* bare Cu(111), inhibitor layer of pyrrole (bound by pyrrole → C4H4N* + ½ H2), 1.48 nm² cell: RPBE//r2SCAN+rVV10 (remark: r2SCAN+rVV10 missed its lab check on layers' densities and losses; the full layer is unfavourable at 200 °C and 100 Pa) coverage at saturation, defined by site exhaustion or by further molecules gaining over 0.5 eV less than the first 4.0 molecules per nm²
* gas-phase dissociative ionization e⁻ + Ta(NtBu)H2 → TaH2 + NtBu⁺ (rearranged) + 2 e⁻: r2SCAN-D4//ωB97X-D3(BJ) (remark: not checked against measurements; a ground state's spin is unsure) thermochemical reaction threshold ΔE(0 K) 12.18 eV
* am-HfO₂ with a surface OH concentration of 6.7 per nm², surface O atom (bonded to 2 H and Hf; donating an H bond to Cl, donating an H bond to O; 0.1 Å below the adsorbate-free surface's top heavy atom) beside reacted Si2Cl6 (split into Cl5Si2 (on O) and Cl (with no bond to the surface)), surface coverage 0.84 nm⁻²: HSE06 ΔSCF on r2SCAN+rVV10 geometries (remark: its lab check passed, but had no case like this; one small patch, and a learned potential made the glass; other products may be lower) binding energy Eb of the oxygen 1s level with respect to the vacuum level of the surface without adsorbates (calibrated to one measured line) 537.80 eV, ΔBE(O 1s) vs. the substrate peak 3.45 eV
* gas-phase ion-pair formation e⁻ + WF5(NEtMe) → WF5⁻ + NEtMe⁺ (rearranged) + e⁻: ωB97M-V//ωB97X-D3(BJ) (remark: not checked against measurements) thermochemical reaction threshold ΔE(0 K) 5.79 eV
* CH₃CNCH* dissociation to CH₂CNCH* + H* at the (111) surface of iridium: r2SCAN+rVV10//rev-vdW-DF2 (remark: the same calculation in rev-vdW-DF2 missed its lab check) energy barrier for the surface reaction from the adsorbed initial state 0.54 eV
* single Rh adatom on α-cristobalite SiO2(101) with 4.9 F per nm², before reaction with the surface: r2SCAN+rVV10 (remark: this method missed its lab check; an atom lies within the surface) adatom binding energy Eb, free-atom reference (positive = bound) 0.87 eV
* theta-alumina (No. 12), point defect N_O, charge 0, spin 1/2, on the O site with 3 Al at a mean 1.79 Å, about Cs symmetry, nucleus: O with 3 Al at 1.75 to 1.88 Å, 2.76 Å from the atom with the most spin, mean of 2 alike: r2SCAN on HSE06 geometries ¹⁷O CQ 2.80 MHz, atomic spin population (Voronoi partitioning) 0.013 electrons
* rutile GeO2 (P42/mnm), 300 K, relaxation-time approximation: r2SCAN + Boltzmann transport (3- and 4-phonon and isotope scattering) phonon mean free path Λ corresponding to a normalized cumulative thermal conductivity of 10% 10 nm, phonon mean free path Λ corresponding to a normalized cumulative thermal conductivity of 50% 70 nm, phonon mean free path Λ corresponding to a normalized cumulative thermal conductivity of 90% 1000 nm
* diamond cubic silicon, point defect Naᵢ, at the chemical-potential limit giving the lowest formation energy, Δμ(Na) = -0.14 eV (elemental reference): r2SCAN with HSE06 band edges + a hydrogenic model with r2SCAN's band mass (remark: a lower state may be missing; not checked against measurements) formation energy (charge 0, Fermi level at VBM) 2.21 eV
* bare W(110), tetrakis(dimethylamido)molybdenum adsorbed on a full inhibitor layer of bis(dimethylamino)dimethylsilane (bound by SiMe2(NMe2)2 → SiC4H12N* + C2H6N*; 1.3 per nm²), less one molecule per cell,, 1.48 nm² cell, gas at 10 Pa: transition-state theory on r2SCAN+rVV10 (remark: not checked against measurements; the inhibitors move aside, over an unknown barrier; with estimated vibrations) common logarithm of the fraction of sites occupied by the intact molecule at equilibrium at 250 °C, disregarding reactions 0.0
* splitting of a free TiCl(NH₂)₂ molecule into neutral Ti(NH₂)₂ and Cl fragments: ωB97M-V//ωB97X-D3(BJ) (remark: not checked against measurements) bond dissociation energy D_0 5.03 eV
* CH₂C(ads) → CHC(ads) + H(ads) on Al₃Sc(111) with mixed Al/Sc termination: rev-vdW-DF2 (remark: this method missed its lab check) energy barrier for the surface reaction from the adsorbed initial state 1.01 eV
* SiFN(CH₃)₂(ads) → N(CH₃)₂(ads) + SiF(ads) on IrSi(011) with Si termination, axes b < a < c: harmonic transition-state theory on rev-vdW-DF2 (remark: this method missed its lab check on barriers) decadic logarithm of the forward rate coefficient in s⁻¹ at 200 °C 5.5, decadic logarithm of the forward rate coefficient in s⁻¹ at 300 °C 7.0, decadic logarithm of the forward rate coefficient in s⁻¹ at 400 °C 8.0, log10 of the backward rate constant in site⁻¹ s⁻¹ at 300 °C and unit coverages 11.2
* molecular O₂ at an interstitial site in a-InGaZnO₄, next to a void, where at charge 0 it settles as molecular O₂ in the triplet state, one O lacking metal bonds and the other forming a 2.25 Å bond to Zn: DD-PBE0 (remark: a learned potential made the glass; not checked against measurements, and a related check on crystals missed; one site in one model) transition level ε(2-/0) measured down from the CBM 1.03 eV, transition level ε(1-/0) measured down from the CBM 1.23 eV, transition level ε(2-/1-) measured down from the CBM 0.83 eV
* an adlayer of Cp on Mo(110), 1.12 nm² cell: rev-vdW-DF2 (remark: not checked against measurements; at best metastable in rev-vdW-DF2; a forced packing, past saturation) mean reaction energy per adsorbate for forming the adlayer from CH₄(g) and H₂(g), at 4.5 nm⁻² 4.63 eV
* wurtzite beryllium oxide, point defect La_Be: r2SCAN (remark: this charge state isn't settled) closest lanthanum–oxygen distance, charge state -3 2.19 angstrom, distance of the La atom from the lattice site, charge -3 0.32 angstrom